First-principles data

When a free-standing α-Al2O3(01-12) slab (corundum, R-3c) with 8 cation layers (indexed on a 4.8 × 4.8 × 13.0 Å cell, with 3 H2O taken up on each face per 24 Å² cell) is calculated with r²SCAN+rVV10 (remark: not checked against measurements), the surface stress along the 4.75 Å cell edge (tensile positive) is -0.47 N/m, the surface stress f_⊥ (perpendicular to the 4.75 Å cell edge, positive for tension) is 0.54 N/m and the magnitude of the surface stress f_xy (x along the 4.75 Å cell edge) is 1.40 N/m.

When dissociation of adsorbed Mo(cyclo[CCHCHCHCHCH])(CO)3 into Mo(CO)3* and cyclo[CCHCHCHCHCH]* on Mo(110) is calculated with harmonic transition-state theory on rev-vdW-DF2 (remark: this method missed its lab check on barriers), the log10 of the forward rate coefficient in s⁻¹ at 200 °C is 7.5, the log10 of the forward rate coefficient in s⁻¹ at 300 °C is 8.3, the log10 of the forward rate coefficient in s⁻¹ at 400 °C is 8.8 and the log10 of the reverse reaction rate per site in s⁻¹ at unit coverages and 300 °C is 5.3.

We ran HISS on an O-Al2 dangling bond near the amorphous-Al2O3/monolayer-MoS2 heterointerface (1.7 Å into the amorphous Al2O3 from interface 1) (remark: one site in one model; shallow levels aren't counted) and found that its thermodynamically stable charge state for a Fermi energy at the VBM of single-layer MoS2 is 0.00 e and its equilibrium charge state (E_F at the 1L-MoS2 CBM) is -1 e.

We ran ωB97M-V/C-PCM//B3LYP-D4 on the aqueous Ga(OH)2(H2O)-PH2 + OH⁻ reaction (Ga–P cleavage, GaP cluster model) (3 further explicit waters, etchant at 1 mol/L, hydrolysis) (remark: this method missed its lab check; includes the metal's uptake of water; the metal may hold too few waters) and found that its G(reactant complex) − G(separated reactants) at 25 °C is -70.5 kJ mol⁻¹, its Gibbs energy at 25 °C of transition state 1 (Ga–O formation with Ga–P scission) with respect to the infinitely separated reactants is 18.6 kJ mol⁻¹, its Gibbs energy of the intermediate relative to the separated reactants (with the bond broken and no new group other than water on the metal, 25 °C) is 4.5 kJ/mol and its G_rel of the product complex (25 °C, reference: infinitely separated reactants) is -75.5 kJ mol⁻¹.

When cyclo[CH(SiI3)CHCHCHCH]/δ-Ni2Si(100), Ni-terminated (axes b < a < c) is calculated with rev-vdW-DF2, the ΔZPE of adsorption is -0.01 eV, the net Bader charge of the adsorbate is -0.25 e, the Δφ on adsorption at 1.05 nm² per adsorbate is -0.78 eV and the ω_max of the adsorbate (harmonic) is 3102 cm⁻¹.

When the three-layer twin on (111) in BeSe [F-43m, No. 216] (both faces together, repeated every 54 Å) is calculated with HSE06 on r²SCAN geometries (remark: not checked against measurements; a shift away from the gap comes only from the repetition), the calculated narrowing of the energy gap E_g is -0.028 eV, the valence band maximum relative to that of the perfect crystal is 0.014 eV and the conduction band offset relative to the perfect crystal (positive upward) is 0.043 eV.

When the reaction C-H* + RuO4 → C-(RuO4·H)* at a full inhibitor layer of bis(dimethylamino)dimethylsilane (bound by SiMe2(NMe2)2 + H* → SiC4H12N* + C2H7N; 0.7 per nm²) on methylated amorphous SiO2 with 2.8 × 10¹⁴ Si-CH3/cm² and 1.4 × 10¹⁴ OH/cm² (SiOCH model) (1.45 nm² cell, gas at 10 Pa) is calculated with transition-state theory on optB88-vdW//r²SCAN+rVV10 (remark: not checked against measurements; one patch of a glass that a learned potential made; the slab may have a lower form; with estimated vibrations), the log10 of the net turnover frequency in s⁻¹ at 150 °C, neglecting competing reactions is -8.8, the log10 of the net turnover frequency in s⁻¹ at 250 °C, neglecting competing reactions is -7.2 and the log10 of the net turnover frequency in s⁻¹ at 350 °C, neglecting competing reactions is -7.5.

When gas-phase BCl2(O2CH) fragmenting into BCl(O2CH) and atomic chlorine is calculated with CCSD(T)//ωB97X-D3(BJ) (remark: not checked against measurements), the 0 K bond dissociation energy is 4.37 eV.

We ran DFT (LDA) on P42/nmc tetragonal ZrO2, Lu on 6.25% of cation sites, compensating O vacancies on 1.56% of O sites (clamped to the polar phase's (001) plane at 0% biaxial strain, in its own lowest orientation, one quasi-random Zr30Lu2O63 cell) (remark: not checked against measurements) and found that its direction-averaged optical permittivity is 5.47.

We ran optB88-vdW//rev-vdW-DF2 on the decomposition of adsorbed Ta(NH3)I5 to adsorbed Ta(NH2)I5 and adsorbed H on the nitrogen-terminated (10-11) face of ε-TaN (remark: the same calculation in rev-vdW-DF2 missed its lab check; further bonds break past the saddle) and found that its activation energy (E_a) relative to the adsorbed reactant state is 0.29 eV.

When the protonolysis reaction WOF4(g) + CH3OH(g) → WO(CH3O)F3(g) + HF(g) is calculated with ωB97M-V//ωB97X-D3(BJ), the Eckart tunneling correction factor for the highest transition state at 100 °C is 1, the Eckart tunneling correction factor for the highest transition state at 200 °C is 1, the Eckart tunneling correction factor for the highest transition state at 300 °C is 1 and the Eckart tunneling correction factor for the highest transition state at 400 °C is 1.

When a Ta interstitial defect (Ta_i) in monoclinic ZrO2 [P2_1/c, No. 14] is calculated with G0W0@r²SCAN + r²SCAN relaxation energies (remark: a lower state may be missing; spin-orbit coupling matters here, and is left out; less sure for a partly filled d or f shell; an unsure finite-size correction; the host's gap may be too narrow; not converged with the cell's size; not checked against measurements), the ε(5+/4+) − E_v is 2.31 eV and the ε(4+/3+) − E_v is 3.02 eV.